DFT results

cubic barium metastannate in Pm-3m, #221, vanadium substituting for Sn, 25% V / RPBE / total spin magnetic moment of the cell 0.991 μ_B / maximum atom-resolved spin moment 0.988 μ_B